Calculated properties

[PBEsol on HSE06 geometries] zinc oxide (ZnO), (Cu_Zn + In_Zn) complex, charge +1, spin 1/2, about C1 symmetry, nucleus: Cu with 4 O at 1.91 to 2.14 Å, part of the defect and with the most spin (remark: not checked against measurements): e²Qq/h for ⁶³Cu = 79.3 MHz
[HSE] monoclinic HfO2 in P21/c, (La_Hf + Cu_i) complex, charge +1, spin 1/2, about C1 symmetry, nucleus: Cu with 4 O at 1.91 to 1.92 Å and 2 Hf at 2.56 Å, part of the defect and with the most spin (remark: not checked against measurements): e²Qq/h for ⁶³Cu = 16.6 MHz, η_EFG = 0.46